bare Cu(100), surface Cu atom (bonded to 8 Cu, and to N of the adsorbate; 0.2 Å above the adsorbate-free surface's top heavy atom; one of 3 alike) beside reacted Sn(NMe2)4 (split into C6H18N3Sn (on Cu) and C2H6N (on Cu)), coverage 0.99 per nm²
functional: r2SCAN ΔSCF on r2SCAN+rVV10 geometries
remark: its lab check passed, but had no case like this; other products may be lower
Cu 2p3/2 BE (vs. E_F, one-point calibration to experiment): 932.40 eV
Cu 2p3/2 binding energy shift relative to the substrate peak: -0.40 eV
initial-state part of BE(Cu 2p3/2) − BE(substrate Cu 2p3/2): -0.37 eV
core-hole screening contribution to the Cu 2p3/2 BE shift relative to the substrate signal: -0.03 eV